Simulation summary

According to DFT (r2SCAN), a Zn atom (bonded to 5 O at 1.94 to 2.42 Å) in amorphous In-Ga-Zn oxide (In:Ga:Zn = 4:2:3) (defect-free, quenched sample 2) (remark: such values missed their lab check; a learned potential made the glass; the sign means little, as η is near 1) has a ⁶⁷Zn quadrupole coupling constant (C_Q) of -16.7 MHz and a η<sub>Q</sub> of 0.97.
At the HSE06 (partly with r²SCAN force constants) + T-matrix level, tungsten on the aluminum site in corundum (Al<sub>2</sub>O<sub>3</sub>) (uncharged, 3 unpaired e⁻) (remark: not checked against measurements; leaves out scattering by the defect's spin or reorientation) shows a phonon-scattering resonance frequency f<sub>res</sub> of 4.0 THz.
At the HISS level, oxygen interstitial (O_i) in a-InGaZnO<sub>4</sub> quenched at a rate of 3 K/ps (at a site where it rests at charge 0 as a peroxide ion, with O bonded to Zn at 2.08 Å, Ga at 2.20 Å, Zn at 2.21 Å, and O bonded to Ga at 1.93 Å, In at 2.20 Å, Fermi level at the conduction band minimum, against ½O2) (remark: a learned potential made the glass; not checked against measurements, and a related check on crystals missed; a single hole may be bound too weakly; one site in one model) shows a charged-state formation energy (q = -1) of -0.45 eV.
According to ωB97M-V/SMD//B3LYP-D4, the scission by HF(aq) with HCl(aq) of the Si–N bond in the Si(NH<sub>2</sub>)<sub>3</sub>-NHSiH<sub>3</sub> cluster model of SiN_x (extra explicit H2O: 3, etchant: 1 mol/L, preassociated, mechanism: associative) (remark: this method missed its lab check) has a free energy of the product complex with respect to the isolated reactants at 25 °C of -153.1 kJ mol⁻¹.
According to HISS, a peroxo defect of charge +2 arising from hole self-trapping in noncrystalline In-Ga oxide (In:Ga molar ratio 3:1) (within a few Å of a VBM O site, initial bonds: O–In 2.01 Å, O–In 2.09 Å, O–In 2.11 Å) (remark: a learned potential made the glass; not checked against measurements, and a related check on crystals missed; a single hole may be bound too weakly; one site in one model) has a U_eff of -0.96 eV.
At the HSE06-D3(BJ)//r²SCAN+rVV10 with a ωB97M-V cluster correction level, the etch step (*Si)3Si• + COF2(g) → (*Si)3SiF + COF(g) (the dangling bond taking F from COF2) on Si(111) with one F on each top Si atom (1.15 nm^2 surface supercell) (remark: r2SCAN+rVV10 missed its lab check on barriers; semilocal DFT tends to lower or remove radicals' barriers) shows an activation barrier relative to the adsorbed state of 1.56 eV, an energy of the TS referenced to the separated reactants of 1.32 eV, an activation energy of the reverse reaction, measured from the adsorbed products of 1.85 eV and a largest cumulative energy rise from any state to a later one on the reaction and desorption pathway of 1.56 eV.
At the transition-state theory on rev-vdW-DF2//r²SCAN+rVV10 level, the reaction [C4H9O3P]H* + MoO2Cl2 → [C4H9O3P]MoO2Cl* + HCl at a full inhibitor layer of butylphosphonic acid (bound by BuPO3H2 + OH* → PC4H10O3* + H2O; 3.4 per nm²) on a-MoO<sub>3</sub> with 4.1 OH/nm² (Mo native oxide model) (1.46 nm² supercell, gas pressure 10 Pa) (remark: not checked against measurements; a chelated product may be lower; from a constrained structure, not a true saddle; one patch of a glass that a learned potential made; with estimated vibrations) shows a log10 k<sub>r</sub> (reverse reaction, k<sub>r</sub> in s⁻¹) at 400 °C of 10.8.
According to CCSD(T)//ωB97X-D3(BJ), the gas-phase dissociative ionization e⁻ + InMe(vinyl) → InMe⁺ + C2H3 + 2 e⁻ (remark: not checked against measurements) has a 0 K thermochemical threshold energy of 8.81 eV.